{"formula": "amorphous HfO₂ with 6.7 OH/nm²", "case": "reaction O-[C3H9Si]* + HfCp2Me2 → O-Hf(C5H5)2Me* + [C3H9Si]Me (HfCp2Me2 = bis(cyclopentadienyl)dimethylhafnium) at a full inhibitor layer of (dimethylamino)trimethylsilane (bound by SiMe3(NMe2) + H* → SiC3H9* + C2H7N; 2.5 per nm²), 1.19 nm² slab cell, gas phase at 10 Pa", "xc": "transition-state theory on rev-vdW-DF2//r²SCAN+rVV10", "remark": "not checked against measurements; from a constrained structure, not a true saddle; one patch of a glass that a learned potential made; the final products' energy is unknown; with estimated vibrations", "base-10 logarithm of the per-site net rate in s⁻¹ at 150 °C, assuming no competing reactions": -40.7, "base-10 logarithm of the per-site net rate in s⁻¹ at 250 °C, assuming no competing reactions": -33.4, "base-10 logarithm of the per-site net rate in s⁻¹ at 350 °C, assuming no competing reactions": -28.5}
{"formula": "c-silicon", "case": "gallium–carbon defect pair (Ga_Si–Cᵢ), charge 0, spin 1/2, about C2v symmetry, nucleus: Ga with 1 C at 1.92 Å and 2 Si at 2.32 Å, part of the defect, 1.92 Å from the atom with the most spin", "xc": "DD-PBE0 on HSE06 geometries", "remark": "the isotropic part lacks core polarization", "A_iso(⁶⁹Ga) [MHz]": -80.6, "Ga-69 dipolar hyperfine constant A_dip (A∥ = A_iso + 2A_dip) [MHz]": 1.18}
{"formula": "the gas-phase protolysis Cu(Me-amd) + HCOOH → Cu(HCOO) + HMe-amd", "case": "HMe-amd: N,N'-dimethylacetamidine, Me-amd: N,N'-dimethylacetamidinate", "xc": "CCSD(T)//ωB97X-D3(BJ)", "remark": "the same calculation in ωB97M-V missed its lab check on transition metals' reaction enthalpies", "enthalpy of reaction at 298 K [kJ mol⁻¹]": -24.4}
{"formula": "dried a-SiO₂ slab with a free OH coverage of 1.4 nm⁻² and strained Si exposed at the surface", "case": "C atom (bonded to 3 H and C) of intact adsorbed BuNH2, at a coverage of 0.69/nm²", "xc": "r²SCAN on r²SCAN+rVV10 geometries", "remark": "one small patch, and a learned potential made the glass; the surface is metastable, as it has a lower form", "C Bader charge (ground state) [e]": 0.01, "atoms-in-molecules (AIM) charge on C with the core vacancy present and its charge counted [e]": -1.11, "adsorbate Bader electron gain in the core-hole state (overstates charge transfer)": 0.05}
{"formula": "Zn/Mo co-substituted wurtzite GaN with cation-site fractions of 6.25% Zn and 2.08% Mo", "case": "σ = 0, monodomain, single SQS configuration, Ga₄₄Zn₃MoN₄₈", "xc": "hybrid DFT (HSE06)", "remark": "not checked against measurements", "piezoelectric coefficient e33 [C/m2]": 0.69, "piezoelectric coefficient e31 [C/m2]": -0.43, "piezoelectric coefficient e15 [C/m2]": -0.27, "e31,eff of a substrate-clamped thin film [C/m2]": -0.61}
{"formula": "wz-GaN with a cation-site Y concentration of 33.3%", "case": "(0001) thin film, in-plane biaxial strain -1%, one Ga₃₂Y₁₆N₄₈ quasirandom supercell, homogeneous ferroelectric switching along the path through the planar h-BN-like configuration", "xc": "DFT (PBEsol)", "c-axis spontaneous polarization, half the polarization change on switching [μC/cm²]": 111.6}
{"formula": "Hf + Pb system (two neutral atoms in free space)", "case": "lowest state identified, spin-unrestricted SCF", "xc": "scalar-relativistic CCSD(T)", "remark": "unlike r2SCAN's", "N_α − N_β at R = 1.2 Å": 2, "N_α − N_β at R = 1.5 Å": 0.00}
{"formula": "InGaZnO₄ in the amorphous state", "case": "O atom (neighbours Ga at 1.85 Å (which has 4 O), Zn at 2.07 Å (4 O), In at 2.12 Å (4 O), Zn at 2.38 Å (5 O); 2.14 Å from the defect) at an O vacancy (charge +1; the missing O was bonded to 2 In, 1 Ga and 1 Zn; nearest metals In at 2.1 Å, In at 2.2 Å, Ga at 2.4 Å, Zn at 2.5 Å and In at 3.2 Å)", "xc": "HSE06 on r²SCAN geometries", "remark": "not checked against measurements; a learned potential made the glass; this form is never the stable one in HSE06", "Fermi contact coupling A_iso of ¹⁷O [MHz]": -67.8, "¹⁷O hyperfine tensor eigenvalue closest to zero [MHz]": -54.7, "intermediate-magnitude ¹⁷O A-tensor principal component [MHz]": -54.9, "¹⁷O hyperfine principal value (largest in magnitude) [MHz]": -93.8}
{"formula": "Be/O co-substituted wurtzite Al₀.₇₅Sc₀.₂₅N (8.33% of cation sites Be, 8.33% of anion sites O)", "case": "zero pressure, one Al₃₂Sc₁₂Be₄N₄₄O₄ SQS", "xc": "hybrid DFT (HSE06)", "remark": "the same calculation in r2SCAN+rVV10 missed its lab check", "kt² [%]": 18.5}
{"formula": "Σ7 (111) twist grain boundary in fluorite CoSi2", "xc": "DFT (PBEsol)", "remark": "not checked against measurements; may include another fault beside the boundary; a lower structure may exist", "γ_GB [J m-2]": 1.100}
{"formula": "In-Ga-Zn oxide (amorphous, 1:3:6 metal atomic ratio)", "case": "Ga atom (bonded to 4 O; 2.34 Å from the defect) at interstitial H (charge -1; as H on metal; nearest metals Zn at 1.6 Å, Zn at 1.7 Å, Ga at 2.3 Å, Zn at 2.8 Å and In at 3.1 Å)", "xc": "DFT (r2SCAN)", "remark": "such values missed their lab check; a learned potential made the glass; usually not the lowest form at this charge", "⁷¹Ga quadrupolar coupling constant C_Q [MHz]": -14.0, "asymmetry η_Q of the quadrupole coupling tensor": 0.77}
{"formula": "one Pt atom in Pd(111) (substitutional site, top surface layer)", "xc": "rev-vdW-DF2", "remark": "this method missed its lab check on pure metals", "E_f(Pt_Pd) with respect to solid Pt and Pd [eV]": 0.00, "energy of segregation from the corresponding site 4.5 Å deep to this site (negative if favorable) [eV]": 0.10}
{"formula": "In-Ga-Zn oxide (amorphous, 4:2:3 metal atomic ratio)", "case": "O atom (bonded to 2 In and 2 Zn at 1.94 to 2.21 Å), pristine structure from quench run 5", "xc": "LAK on r²SCAN geometries", "remark": "such values missed their lab check; a learned potential made the glass", "¹⁷O C_Q [MHz]": -2.52}
{"formula": "SiHCl adsorbed on Si-terminated MnP-type RhSi(011) (axes b < a < c)", "xc": "optB88-vdW//rev-vdW-DF2", "remark": "the same calculation in rev-vdW-DF2 missed its lab check", "energy of formation from SiH₄(g), HCl(g) and H₂(g) [eV]": -1.90}
{"formula": "rutile tin dioxide", "sg": "P4₂/mnm", "case": "molybdenum interstitial, under the most favourable growth conditions for the dopant, Δμ_Mo = -0.73 eV relative to the elemental phase", "xc": "r²SCAN with HSE06 band edges", "remark": "a lower state may be missing; not checked against measurements", "defect formation energy ΔH_D,q (q = +2, E_F = E_V) [eV]": -0.94}
{"formula": "the aqueous cleavage of the Ge-Ge bond of GeH(GeH3)(OH)-GeH3 (a cluster model of germanium) by OH⁻", "case": "3 further explicit waters, etchant at 1 mol/L, associative path", "xc": "ωB97M-V/SMD//B3LYP-D4", "remark": "this method missed its lab check; ωB97M-V's barriers for Ge and SiGe are far above those from measured etch rates", "Gibbs free energy of activation ΔG‡ at 25 °C for the greatest climb from the reactants or any previously reached minimum [kJ mol⁻¹]": 78.8, "log10 of the per-bond transition state theory rate in s⁻¹ at 25 °C in 1 M etchant": -1.0, "log_10 of the second-order transition-state theory rate constant per bond in M⁻¹ s⁻¹ (25 °C, dilute limit)": -1.0}
{"formula": "MoCl₅(g) + 5/2 HCOOH(g) → Mo(s) + 5/2 CO₂(g) + 5 HCl(g)", "xc": "CCSD(T) with measured sublimation enthalpies", "enthalpy change of the reaction at 298 K [eV]": -1.34}
{"formula": "Sr + Pb system (two neutral atoms in free space)", "case": "lowest-energy state found, with respect to the isolated atoms", "xc": "scalar-relativistic Hartree-Fock", "remark": "not checked against measurements", "interaction potential at an internuclear distance of 0.35 Å [eV]": 10576.9, "interaction potential at an internuclear distance of 0.4 Å [eV]": 7303.4, "interaction potential at an internuclear distance of 0.45 Å [eV]": 5127.8, "interaction potential at an internuclear distance of 0.5 Å [eV]": 3664.7, "interaction potential at an internuclear distance of 0.6 Å [eV]": 2015.6, "interaction potential at an internuclear distance of 0.7 Å [eV]": 1193.4}
{"formula": "polar orthorhombic (Pca21) HfO₂ with Ce on 6.25% of the cation sites", "case": "ε = -3% (biaxial), (001) film, Hf₃₀Ce₂O₆₄ SQS supercell, uniform P reversal, spacer and polar layers trading places", "xc": "DFT (PBEsol)", "remark": "not checked against measurements", "polarization switching barrier [meV per formula unit]": 65.9, "relative energy of the reversed state (initial state = 0, dopants not redistributed) [meV per formula unit]": 0.0, "c-axis spontaneous polarization, half the polarization change on switching [μC/cm²]": 60.2}
{"formula": "Pca21-phase HfO₂ doped with 3.12% La and 3.12% Sc (cation-site basis) and containing 1.56% compensating O vacancies (O-site basis)", "case": "zero pressure, one Hf₃₀LaScO₆₃ SQS", "xc": "DFT (PBEsol)", "remark": "not checked against measurements", "a-axis lattice constant [angstrom]": 5.237, "cell parameter b [angstrom]": 5.024, "lattice parameter c [angstrom]": 5.065}
{"formula": "a-InGaO (In:Ga = 3:1)", "case": "In atom (bonded to 5 O; 3.85 Å from the defect) at an O vacancy holding one H (charge -1; as H on metal; the missing O was bonded to 4 In; nearest metals Ga at 1.6 Å, In at 2.2 Å, In at 2.3 Å, In at 2.6 Å and In at 3.7 Å)", "xc": "DFT (r2SCAN)", "remark": "not checked against measurements; a learned potential made the glass; it may ionize in a larger cell; metals trap two of the electrons, and in HSE06 such forms are almost never as stable as charge +1; without the cell's charged background, about 0.2 eV higher per unit of positive charge; with the core hole its sign may differ", "initial-state ΔBE(In 1s) vs. the In mean in the defect-free film [eV]": 0.54, "In 1s binding energy shift without final-state effects, relative to the same atom in the absence of the defect [eV]": 0.41}
{"formula": "initially bare Si0.5Ge0.5(100), with buckled dimers (p(2×2)), after adsorbing 1.6 HF per nm²", "case": "removal of one surface atom as SiF(g), A = 1.23 nm² per surface cell", "xc": "rev-vdW-DF2//r²SCAN+rVV10", "remark": "not checked against measurements; an upper bound; one random arrangement of the alloy", "removal energy of the most easily removed site found, with surface species providing any ligands [eV]": 4.20}
{"formula": "isolated Ir atom on a suspended pristine 1T-PtS₂ monolayer", "xc": "r²SCAN+rVV10", "remark": "not checked against measurements; a trap on the path costs more to leave", "penetration barrier through the sheet from the landing site [eV]": 2.09}
{"formula": "adsorbate-free anatase TiO₂(101)", "case": "ordered monolayer of the thiol C12H26S (R-SH → RS* + H*, R = dodecyl, H* on a surface anion), 3.45 × 10¹⁴ molecules/cm², 2 per cell", "xc": "r²SCAN+rVV10 on rev-vdW-DF2 geometries", "remark": "not checked against measurements; protons moved, so the layer isn't quite the equation's product", "reaction energy per molecule relative to the uncoated surface and gas-phase molecules (negative = favorable) [eV]": -1.75}